According to r²SCAN+rVV10, TiW (110) (Fd-3m) [bcc (110)] grown on TmMg (110) (Pm-3m) has a W_sep of 3.06 J m-2, a shortest interatomic distance across the interface of 2.95 angstrom and a contact potential difference V_CPD of 0.79 eV.

According to DFT-r2SCAN, crystalline RuW on amorphous ZrO2 with 2 O/nm² between them (remark: a learned potential made the glass; this method failed its lab check) has a Φ_m,eff of 4.184 eV.

According to r²SCAN+rVV10, GaAs (110) (F-43m) deposited on AlP (110) (F-43m) has a VBM of GaAs relative to AlP of 1.04 eV.

At the r²SCAN+rVV10 level, Ag (001) deposited on Sn-terminated CaSnO₃ (010) (remark: this method failed a lab check: a work of adhesion's change between two substrates) shows a W_sep of 1.22 J m-2, a work of adhesion (limited to the metal's work of cohesion) of 1.22 J m-2 and a Young–Dupré contact angle of 93 deg.

At the r²SCAN+rVV10 level, Ga₃PO₇ (11-20) (R3m) grown on AgCu₂PS₄ (010) (Pmn2₁) shows a W_sep of 0.59 J m-2, a shortest interatomic distance across the interface of 1.99 angstrom and an interface dipole barrier of 0.04 eV.

According to DFT-r2SCAN, a Ta₂C contact on GaN (10-10) has a specific interface energy γ_i of 1.09 J m-2.

At the r²SCAN+rVV10 with HSE06 band edges level, ScAlN₂ (110) (Pmc2₁) [wurtzite (10-10)] deposited on InAs (110) (F-43m) shows a VBM of ScAlN₂ relative to InAs of -2.02 eV and a CBM of ScAlN₂ relative to InAs of 1.90 eV.

According to a dielectric-dependent hybrid + SOC, the interface of PbSnO₃ with KTa₀.₇₅Nb₀.₂₅O₃, pseudomorphic on NdScO₃(001) (remark: this method failed a lab check: barrier for electrons) has a CBM of KTa₀.₇₅Nb₀.₂₅O₃ relative to PbSnO₃ of -0.228 eV.

According to r²SCAN+rVV10 with HSE06 band edges, a MnPd (110) (P4/mmm)/CuSbS₂ (001) (Pnma) stack (remark: this method failed a lab check: a barrier's change between two metals on one substrate) has an n-type barrier height of 0.39 eV and a p-type barrier height of 1.25 eV.

At the r²SCAN+rVV10 level, Pa-3 PtP2(100) on P42/nmc ZrO2(001) shows a W_sep of 1.17 J m-2, a shortest interatomic distance across the interface of 1.64 angstrom and an interface dipole barrier of 0.88 eV.

At the HSE06 + SOC level, the interface of Hg₀.₄₃₇₅Mg₀.₅₆₂₅Te with Hg₀.₂₅Mg₀.₇₅Te, pseudomorphic on CdTe(001) shows a CBM of Hg₀.₂₅Mg₀.₇₅Te relative to Hg₀.₄₃₇₅Mg₀.₅₆₂₅Te of 0.286 eV, a VBM of Hg₀.₄₃₇₅Mg₀.₅₆₂₅Te relative to Hg₀.₂₅Mg₀.₇₅Te of 0.209 eV, a calculated bandgap of Hg₀.₄₃₇₅Mg₀.₅₆₂₅Te of 1.304 eV and a calculated bandgap of Hg₀.₂₅Mg₀.₇₅Te of 1.799 eV.

At the r²SCAN+rVV10 level, Pbcn Rh2O3(001) on Fm-3m KI(110) shows a W_sep of 1.08 J m-2, a shortest interatomic distance across the interface of 2.57 angstrom and an interface dipole barrier of 2.78 eV.

At the r²SCAN with dielectric-dependent hybrid r²SCAN band edges level, an a-ZrO₂ gate dielectric on Si (100) (remark: a learned potential made the glass; this method failed its lab check) shows a VBM of Si relative to ZrO₂ of 3.56 eV and an IPE barrier Φ_e of 2.31 eV. Experimentally, the interface of Si with ZrO2 has a valence band offset of 2.95 eV (Si's edge is the higher, film, XPS).

According to r²SCAN+rVV10, Sb (0001) (R-3m) grown on PrPt₂ (111) (Fd-3m) has a W_sep of 1.64 J m-2, a shortest interatomic distance across the interface of 2.49 angstrom and a contact potential difference V_CPD of 0.04 eV.

According to HSE06 with r²SCAN's spin-orbit shift, MoO3 on GaSe (remark: unreliable, as it has next to no gap) has a calculated bandgap of GaSe of 2.983 eV and a calculated bandgap of MoO₃ of 3.037 eV.

At the r²SCAN with HSE06 band edges level, a TaNi₃ contact on Si (110) (remark: this method failed its lab check) shows an n-type barrier height of 0.51 eV and a p-type barrier height of 0.61 eV.